First-principles data

Compound	System	Functional	Remark	Result
SiICH2CHCH2* → SiCH2CHCH2* + I* on Ni/Si-terminated NiSi(111)	-	harmonic transition-state theory on rev-vdW-DF2	this method missed its lab check on barriers; the surface itself rearranges; the saddle has no imaginary mode on a rigid slab	log10 of the forward rate constant in s⁻¹ (200 °C) 12.1; log10 of the forward rate constant in s⁻¹ (300 °C) 12.2; log10 of the forward rate constant in s⁻¹ (400 °C) 12.2
CoCp(CO)2 adsorbed on bare Ni(111)	coverage 1.20 per nm², intact	r²SCAN+rVV10	this method missed its lab check	adsorption energy (negative if bound) -2.84 eV
amorphous In-Ga-Zn oxide (In:Ga:Zn = 2:1:1)	In atom (neighbours O at 2.07, 2.07, 2.07 and 2.12 Å; nearest metal Ga at 3.06 Å; 2.43 Å from the defect) at an O vacancy (charge +1; the missing O was bonded to 3 In and 1 Zn; nearest metals Zn at 1.9 Å, In at 2.0 Å, In at 2.4 Å, In at 2.7 Å and Zn at 3.5 Å)	r2SCAN	not checked against measurements; a learned potential made the glass; this method's Ga and In couplings were 30 to 70% too small in two measured radicals; the isotropic part lacks core polarization; this form is never the stable one in HSE06	isotropic ¹¹⁵In hyperfine coupling 105 MHz; principal ¹¹⁵In hyperfine value (smallest in size) 88.0 MHz; principal ¹¹⁵In hyperfine value (middle in size) 91.0 MHz; principal ¹¹⁵In hyperfine value (largest in size) 134 MHz
hydrogen-covered Si(001)-(2×1) surface, apart from the reaction site, with one tin atom in the nearest equivalent top-layer site that has no bond to the reaction site	reaction Si2H6(g) → SiH3* + SiH3* (dissociative adsorption) at the two atoms of one dimer (bare Si and bare Si), A = 2.36 nm² per surface cell	transition-state theory on RPBE//r²SCAN+rVV10	r2SCAN+rVV10 missed its lab check on barriers	log10 of the rate of crossing the barrier in s⁻¹ (from the gas at 1 Torr, per free site, 400 °C) -3.3; log10 of the rate of crossing the barrier in s⁻¹ (from the gas at 1 Torr, per free site, 600 °C) -2.0; log10 of the rate of crossing the barrier in s⁻¹ (from the gas at 1 Torr, per free site, 800 °C) -1.2; log10 of the rate of crossing the barrier in s⁻¹ (from the gas at 1 Torr, per free site, 1000 °C) -0.5
gas-phase dissociation InMe2(dmp) → InMe2 + dmp	dmp: 3-dimethylaminopropyl	r²SCAN-D4//ωB97X-D3(BJ)	not checked against measurements	bond dissociation energy at 0 K 2.94 eV
B at the Rh(111)/TiN(111) coincidence interface with Ti-terminated TiN	lowest-energy interstitial position, area per solute 1.00 nm², commensurate at 16:13 surface cells, twist angle of 13.9°, in-plane strains of -0.4% and -0.4% in TiN	r2SCAN	not checked against measurements; an idealized interface, with no sites tried inside the TiN	segregation energy from an interstitial site in bulk Rh (negative if bound) -0.28 eV
solid Pb(C6H12NS2)2 (C6H12NS2 has SMILES CCN(C(=S)[S-])C(C)C)	molecular crystal, space group C2/c, 2 formula units per primitive cell	r²SCAN-D4//rev-vdW-DF2	the same calculation in rev-vdW-DF2 missed its lab check on differences between like compounds	static sublimation energy (no vibrations) 155.0 kJ/mol; sublimation enthalpy at 298 K (estimated as the static energy minus 2RT) 150.1 kJ/mol; D4 dispersion part of the static sublimation energy 89.3 kJ/mol
aqueous [RuO2F(OH)2]⁻	trigonal bipyramidal, singlet	ωB97M-V/SMD//B3LYP-D4 with no outer waters	a closed shell was kept, though an open one is lower	intrinsic atomic orbital charge on Ru 1.87 e; intrinsic atomic orbital charge on the F ligand -0.74 e; mean intrinsic atomic orbital charge per oxo ligand -0.62 e; mean intrinsic atomic orbital charge per hydroxide ligand -0.45 e; intrinsic atomic orbital charge on the most positive H 0.402 e
amorphous InGaZnO4 (cooled at 270 K/ps)	Zn atom (neighbours O at 1.90, 2.01 and 2.04 Å; H at 1.63 Å; nearest metal Zn at 2.68 Å; 1.63 Å from the defect) at an O vacancy holding one H (charge 0; as H on metal; the missing O was bonded to 1 In, 1 Ga and 2 Zn; nearest metals Zn at 1.7 Å, In at 2.1 Å, Ga at 2.3 Å, Zn at 2.4 Å and In at 3.4 Å)	HSE06 on r²SCAN geometries	not checked against measurements; a learned potential made the glass; it may ionize in a larger cell; the isotropic part lacks core polarization; this form is never the stable one in HSE06	isotropic ⁶⁷Zn hyperfine coupling 92.0 MHz; principal ⁶⁷Zn hyperfine value (smallest in size) 88.0 MHz; principal ⁶⁷Zn hyperfine value (middle in size) 89.0 MHz; principal ⁶⁷Zn hyperfine value (largest in size) 101 MHz
unsupported (111) nanosheet comprising 5 cationic layers of orthorhombic Pbcn-ZrO2	indexed in a 5.0 × 5.6 × 5.2 Å basis, double-sided HF adsorption, 1 per side per 48 Å² cell	r²SCAN+rVV10	not checked against measurements; the Pbcn crystal isn't quite a minimum; it may have no barrier to the lower form; only metastable	mean cation Bader charge in cation layer 1 (counted from the surface, mean of both faces) 2.67 e; mean cation Bader charge in cation layer 2 (counted from the surface, mean of both faces) 2.69 e; mean cation Bader charge in cation layer 3 (counted from the surface, mean of both faces) 2.69 e
amorphous Si40C44H60 (SiC:H, [H] = 42 at.%)	reaction Si-CH3 + HCl → Si-Cl + CH4 of one molecule with one Si-CH3 bond, at one 1.89 Å bond picked as typical, with the attacked Si bonded to 3 C and 1 Si, and the leaving C to 3 H and 1 Si at angles of 107°, 107° and 119° to the bond	r²SCAN on r²SCAN+rVV10 geometries	not checked against measurements; the glass is a bond-switching model	energy of the molecule beside the bond before it reacts (relative to the free gas and the empty glass) -0.25 eV
gaseous YI3	name: yttrium triiodide	ωB97X-D3(BJ)	-	harmonic wavenumber (mode 1 of 6 in ascending order) 32 cm-1; harmonic wavenumber (mode 2 of 6 in ascending order) 38 cm-1; harmonic wavenumber (mode 3 of 6 in ascending order) 41 cm-1; harmonic wavenumber (mode 4 of 6 in ascending order) 158 cm-1; harmonic wavenumber (mode 5 of 6 in ascending order) 270 cm-1; harmonic wavenumber (mode 6 of 6 in ascending order) 270 cm-1
O interstitial at the asymmetric Σ17 (1 -5 5)/(-7 -1 1) grain boundary in bcc Mo (misorientation 61.9°)	stability rank 45 (of 60 sites, from the most stable down) by ML interatomic potential, 0.71 solute atoms per nm² of area	RPBE	not checked against measurements	segregation energy from its most stable site in bulk Mo (negative if bound) -0.42 eV
anatase TiO2 supercell of 8 formula units with 1 La and 1 Sb substituting for Ti	lowest in energy of the arrangements tried, cell shape and volume relaxed, space group P1, parent anatase cell axes with a ≤ b	r²SCAN+rVV10	not checked against measurements	lattice constant a 3.781 Å; lattice constant b 3.861 Å; lattice constant c 10.433 Å; volume per formula unit 38.07 Å³; largest deviation of a cell angle from 90° 0.7 degrees
clean Ir(111) surface	etch step HCl(g) → Cl (on 1 Ir) + H (on 1 Ir) (HCl breaking its H-Cl bond), surface area of 1.02 nm² per cell	transition-state theory on rev-vdW-DF2//r²SCAN+rVV10	not checked against measurements	log10 of the rate of crossing the barrier in s⁻¹ (from the gas at 1 Torr, per free site, 600 °C) 4.5
Yb:ZrO2 in the antipolar Pbca phase, 6.25 cation% Yb, with compensating V_O on 1.56% of O sites	zero external stress, random alloy modelled by one Zr30Yb2O63 SQS	r²SCAN+rVV10	-	volume per cation site 33.93 Å³